First-principles data

Crystal; Symmetry; System; Method; Remark; Length of the most stretched Si–Se bond at 12.2% shear strain [Å]; Length of the most stretched Si–Se bond at 15.8% shear strain [Å]; Length of the most stretched Si–Se bond at 19.2% shear strain [Å]; Length of the most stretched Si–Se bond at 22.8% shear strain [Å]; Length of the most stretched Si–Se bond at 26.2% shear strain [Å]; Length of the most stretched Si–Se bond at 29.8% shear strain [Å]
Si; Fd-3m; ordered alloy with Se on 1 of 16 Si sites, neutral Si15Se cell of symmetry R3m, in shear on (111) along [11-2], other stresses relaxed; r2SCAN; "the structure may change to another form before the highest stress; the cell distorts with no load, and only one orientation of that was followed; a metastable form, as the cell has a lower one with no load"; 2.591; 2.607; 2.614; 2.607; 2.595; 2.600